Calculated properties

Formula, Symmetry, System, Functional, E_form [eV]
Ir2S3, Pbcn, "neutral Ir vacancy, Ir-rich", r2SCAN meta-GGA, 2.95